Calculated properties

rev-vdW-DF2//r2SCAN+rVV10 gives the reaction YCl3(CH3CN)2* + 3 H* (on O) → Y vacancy holding 3 H + YCl3(CH3CN)2(g) at a top Y atom (originally bonded to 5 O) on (111)-oriented bixbyite Y2O3 with a clean surface (surface unit cell of 1.94 nm²) (remark: not checked against measurements; a state may be metastable) an energy required for desorption of the etch product of 5.34 eV.
r2SCAN ΔSCF predicts that an O atom (neighbours Zn at 1.90 Å (which has 4 O), Zn at 1.92 Å (4 O), Zn at 2.02 Å (5 O), Zn at 2.16 Å (5 O); 3.2 Å from the defect) at interstitial H (charge -1; as H on metal; nearest metals Zn at 1.7 Å, Ga at 1.7 Å, Ga at 3.2 Å, Ga at 3.3 Å and Ga at 3.4 Å) in amorphous Ga-Zn mixed oxide with a molar Ga-to-Zn ratio of 2:1 (remark: not checked against measurements; a learned potential made the glass; usually not the lowest form at this charge; includes a lasting rearrangement of the glass; without the cell's charged background, about 0.2 eV higher per unit of positive charge) has a ΔE_B(O 1s) with respect to the pristine-film O average of -0.57 eV.